Computed values

Ga1 In1 S1 Se1 (space group No. 156); HSE06; calculated smallest direct gap 1.40 eV; calculated energy gap including spin-orbit interaction 1.37 eV
Cr1 Mn3 O16 P4 (space group No. 6); HSE06; calculated smallest direct gap 2.81 eV